Calculations on the neutral Cd self-interstitial in B1 cadmium monosulfide (calculated in a cell of 32 atoms) with DFT (r2SCAN) yield a largest shift of a host atom of 0.479 Å. With DFT (PBE), we obtain for a (100)-oriented tetragonal rutile vanadium(IV) oxide surface (9.1 Å thick) (remark: doubtful: it includes the strain energy of another functional's geometry) a surface energy of 0.56 J/m2. Calculations on KLaTi2O6 [P4/mmm] with HSEsol yield a computed widest gap near the Fermi level of 3.209 eV and a computed gap between filled and empty levels of 3.209 eV. With DFT (r2SCAN), we obtain for a (100)-oriented In<sub>2</sub>BSb<sub>3</sub> surface [Imm2] (6.3 Å thick) (remark: doubtful: it includes the strain energy of another functional's geometry) a surface energy of 0.46 J/m2. With DFT-LDA, we obtain for As at the Se position in MoSSe [P-6m2] (on 1 of 8 sublattice sites) (remark: doubtful: it includes the strain energy of another functional's geometry) a substitution energy of 1.63 eV. Calculations on a (010)-oriented titanium monosilicide surface [Cmmm] (6.2 Å thick) with DFT (PBE) yield a density of states within about 0.2 eV of the Fermi level of 0.720 states/eV per atom. Calculations on Al substituting for Si in wurtzite SiGe [P63mc] (1 in 18) with PET-OMat-S (machine-learned potential) yield a substitution energy of 0.23 eV. When FeB (Pnma) is measured, the formation enthalpy is -70 kJ/mol, or -0.363 eV/atom (approximate value). With DFT (r2SCAN), we obtain for FeB [Pnma] (remark: doubtful: it includes the strain energy of another functional's geometry) a formation energy of -0.22 eV/atom. With DFT-LDA, we obtain for A15 Mo<sub>3</sub>Ir a density of states within about 0.4 eV of the Fermi level of 1.077 states/eV per atom. Calculations on a (11-20)-oriented Ge<sub>4</sub>Si<sub>3</sub>C surface [R3m] (9.4 Å thick) with DFT (r2SCAN) yield a work function of 4.78 eV. Calculations on a 2D slab of SnGeSb<sub>4</sub>Se<sub>8</sub> with DFT (PBE) (remark: doubtful) yield an electron affinity of 5.37 eV. With DFT (PBE), we obtain for the (11-20) surface of Nb2CN [P3m1] (8.1 Å film) (remark: doubtful: it includes the strain energy of another functional's geometry) a surface energy of 1.45 J/m2.